ZrVP [Pnma], (201) surface plane | r2SCAN | workfunction: 3.86 eV
Pt5Si2 [C2/c], (20-1) surface | r2SCAN | workfunction: 5.32 eV
NbSn2 [Fddd], (010) surface plane | r2SCAN+rVV10 | workfunction: 4.13 eV
PdPtSi [Pnma], (100) surface | r2SCAN | workfunction: 5.01 eV
BaNiAs [Pnma], (101) surface plane, NSP calculation | r2SCAN | workfunction: 1.78 eV
YAsTe [Cmcm], (010) surface | PBE | workfunction: 5.74 eV
LaNiSb [P63/mmc], (10-12) surface, no spin | r2SCAN+rVV10 | workfunction: 3.15 eV
YPb2 [Cmcm], (021) surface | PBE | workfunction: 3.92 eV
BaIrGe3 [I4mm], (100) surface plane | r2SCAN+rVV10 | workfunction: 3.67 eV
BaRuP [P4/nmm], (001) surface plane | r2SCAN+rVV10 | workfunction: 2.88 eV
IrPtSi [Pnma], (210) surface plane | r2SCAN | workfunction: 5.07 eV
Heusler Ni2TaGa, (110) surface plane, NSP calculation | r2SCAN | workfunction: 4.54 eV
InTe [Fm-3m], (210) surface | PBE | workfunction: 4.39 eV
CsIr2Ge2 [I4/mmm], (001) surface plane | r2SCAN | workfunction: 1.22 eV
YPd2Bi [Fm-3m], (110) surface | r2SCAN | workfunction: 3.74 eV
4H-metallic silver, (10-10) surface plane | r2SCAN | workfunction: 4.35 eV; vs experiment: Ag (phase not stated): work function = 4.23 eV (average of widely scattered measurements)
ZrNbGe [Pnma], (112) surface plane | r2SCAN | workfunction: 3.94 eV
YPd2P2 [I4/mmm], (103) surface | r2SCAN+rVV10 | workfunction: 4.22 eV
C14 Laves phase ScRe2, (0001) surface plane | PBE | workfunction: 3.00 eV
KPt [Cmcm], (010) surface plane | PBE | workfunction: 1.97 eV
Nb3Rh2Hg2 [I4/mmm], (001) surface | r2SCAN+rVV10 | workfunction: 4.67 eV
IrB2 (iridium diboride) [C2/m], (10-1) surface plane | r2SCAN+rVV10 | workfunction: 5.19 eV
La2NH [R-3m], (10-14) surface | r2SCAN | workfunction: 2.60 eV
CaAcNi4 [P6/mmm], (10-12) surface | r2SCAN | workfunction: 3.39 eV